Calculated properties

| formula | symmetry | method | remark | energy relative to the composition-weighted average of TlS and GaS in their I4/mcm forms [meV atom⁻¹] |
|---|---|---|---|---|
| tetragonal thallium gallium sulfide TlGa₃S₄ | #97 | MACE-MPA-0 (machine-learned potential) | doubtful: the cell and its end members may not have kept one structure | -116.6 |